Computed values

r²SCAN predicts that Cs3In2Br7 in I4/mmm, no. 139 has an elongation of the equilibrium crystal habit of 1, a flatness of the Wulff polyhedron of 1.03, a degree of sphericity of the equilibrium crystal habit of 0.94 and an area fraction of {001} facets in the Wulff shape of 15.2 %.
r²SCAN gives Ba3Hf2O7 in I4/mmm, no. 139 an elongation of the equilibrium crystal habit of 1, a flatness of the Wulff polyhedron of 1.79, a fractional area of the dominant set of symmetry-equivalent faces on the Wulff polyhedron of 47 %, an area-weighted mean surface energy from the Wulff construction of 0.89 J m-2, a formation energy of a 5-nanometer particle of -3.397 eV/atom and a degree of sphericity of the equilibrium crystal habit of 0.85.
r²SCAN predicts that ScCrC2 in P63/mmc has an elongation of the equilibrium crystal habit of 1.19, a flatness of the Wulff polyhedron of 1, a fractional area of the dominant set of symmetry-equivalent faces on the Wulff polyhedron of 40 %, an area-weighted mean surface energy from the Wulff construction of 2.073 J m-2, a formation energy of a 5-nanometer particle of -0.216 eV/atom and a degree of sphericity of the equilibrium crystal habit of 0.95.
r²SCAN predicts that Sc2Co3Si in P6_3/mmc, no. 194 has an elongation of the equilibrium crystal habit of 1, a flatness of the Wulff polyhedron of 1.068, a fractional area of the dominant set of symmetry-equivalent faces on the Wulff polyhedron of 36 %, an area-weighted mean surface energy from the Wulff construction of 2.00 J m-2, a formation energy of a 5-nanometer particle of -0.300 eV/atom and a degree of sphericity of the equilibrium crystal habit of 0.96.
r²SCAN+rVV10 gives Ti3RuO8 in Immm, no. 71 an elongation of the equilibrium crystal habit of 1.431, a flatness of the Wulff polyhedron of 1.03, a fractional area of the dominant set of symmetry-equivalent faces on the Wulff polyhedron of 34 %, an area-weighted mean surface energy from the Wulff construction of 1.26 J m-2 and a formation energy of a 5-nanometer particle of -2.703 eV/atom.
r²SCAN+rVV10 predicts that Sc3Ge in P4_2/n, no. 86 has an elongation of the equilibrium crystal habit of 1, a flatness of the Wulff polyhedron of 1.007, a fractional area of the dominant set of symmetry-equivalent faces on the Wulff polyhedron of 26 %, an area-weighted mean surface energy from the Wulff construction of 1.46 J m-2, a formation energy of a 5-nanometer particle of -0.337 eV/atom and a degree of sphericity of the equilibrium crystal habit of 0.96.
r²SCAN gives ZrSi2 in Cmcm an elongation of the equilibrium crystal habit of 1.1, a flatness of the Wulff polyhedron of 1.116, a fractional area of the dominant set of symmetry-equivalent faces on the Wulff polyhedron of 26 %, an area-weighted mean surface energy from the Wulff construction of 1.56 J m-2, a formation energy of a 5-nanometer particle of -0.451 eV/atom and a degree of sphericity of the equilibrium crystal habit of 0.95.
r²SCAN+rVV10 gives Zr4ZnGa10Al in Pmm2, no. 25 an elongation of the equilibrium crystal habit of 1.03, a flatness of the Wulff polyhedron of 1.03, an area-weighted mean surface energy from the Wulff construction of 1.58 J m-2, a formation energy of a 5-nanometer particle of -0.323 eV/atom, a degree of sphericity of the equilibrium crystal habit of 0.95 and an area fraction of {001} facets in the Wulff shape of 12.6 %.
r²SCAN predicts that Sr2ZnMoO6 in I4/m has an elongation of the equilibrium crystal habit of 1.034, a flatness of the Wulff polyhedron of 1, a fractional area of the dominant set of symmetry-equivalent faces on the Wulff polyhedron of 26 %, an area-weighted mean surface energy from the Wulff construction of 1.02 J m-2, a formation energy of a 5-nanometer particle of -2.494 eV/atom and a degree of sphericity of the equilibrium crystal habit of 0.96.
r²SCAN gives InRuO4 in P21/c an elongation of the equilibrium crystal habit of 1.35, a flatness of the Wulff polyhedron of 1.05, an area-weighted mean surface energy from the Wulff construction of 1.146 J m-2 and a formation energy of a 5-nanometer particle of -1.253 eV/atom.
r²SCAN predicts that Y2IrSi in Amm2 has an elongation of the equilibrium crystal habit of 1.02, a flatness of the Wulff polyhedron of 1.16, a fractional area of the dominant set of symmetry-equivalent faces on the Wulff polyhedron of 49 %, an area-weighted mean surface energy from the Wulff construction of 1.252 J m-2, a formation energy of a 5-nanometer particle of -0.708 eV/atom and a degree of sphericity of the equilibrium crystal habit of 0.91.
r²SCAN gives Sr3MoN4 in Pbca, no. 61 an elongation of the equilibrium crystal habit of 1.15, a flatness of the Wulff polyhedron of 1.137, a fractional area of the dominant set of symmetry-equivalent faces on the Wulff polyhedron of 49 %, an area-weighted mean surface energy from the Wulff construction of 0.82 J m-2, a formation energy of a 5-nanometer particle of -0.991 eV/atom and a degree of sphericity of the equilibrium crystal habit of 0.87.
r²SCAN+D4 predicts that BiSbS3 in Pnma, no. 62 has an elongation of the equilibrium crystal habit of 1.06, a flatness of the Wulff polyhedron of 1.66, a fractional area of the dominant set of symmetry-equivalent faces on the Wulff polyhedron of 34 %, an area-weighted mean surface energy from the Wulff construction of 0.32 J m-2, a formation energy of a 5-nanometer particle of -0.311 eV/atom and a degree of sphericity of the equilibrium crystal habit of 0.86.
r²SCAN gives ScAl2B6 in P6/mmm, no. 191 an elongation of the equilibrium crystal habit of 1, a flatness of the Wulff polyhedron of 1.35, a fractional area of the dominant set of symmetry-equivalent faces on the Wulff polyhedron of 61 %, an area-weighted mean surface energy from the Wulff construction of 1.858 J m-2, a formation energy of a 5-nanometer particle of -0.205 eV/atom and a degree of sphericity of the equilibrium crystal habit of 0.92.
r²SCAN+rVV10 predicts that Sr2Ga7Ge in P-4m2, no. 115 has an elongation of the equilibrium crystal habit of 1.17, a flatness of the Wulff polyhedron of 1, an area-weighted mean surface energy from the Wulff construction of 0.85 J m-2, a formation energy of a 5-nanometer particle of -0.314 eV/atom and a degree of sphericity of the equilibrium crystal habit of 0.94.
rev-vdW-DF2 gives NdIrCl in R-3m, no. 166 an elongation of the equilibrium crystal habit of 1, a flatness of the Wulff polyhedron of 9.27, a fractional area of the dominant set of symmetry-equivalent faces on the Wulff polyhedron of 83 %, an area-weighted mean surface energy from the Wulff construction of 0.29 J m-2 and a degree of sphericity of the equilibrium crystal habit of 0.46.